Simulation summary

* Nb3Pd8In7 in P4/mmm: r2SCAN meta-GGA average volume per atom 17.4 Å^3/atom
* cadmium selenocyanate in #14: HSE06 hybrid DFT theoretical band gap E_g 3.96 eV
* B4 Re2 V1 in #71: DFT (PBE) minimum plasma frequency over all directions 3.99 eV, max. eigenvalue of the ω_p tensor 6.79 eV, root mean square Fermi velocity 5.46 10⁵ m/s, ρλ 8.4 10⁻¹⁶ Ω m², ρλ along the best axis 6.3 10⁻¹⁶ Ω m², ρλ along the worst axis 15.2 10⁻¹⁶ Ω m²
* Ac1 Ga1 O3 in #63: HSE06 hybrid DFT magnetic moment per atom 0.00 Bohr magnetons per atom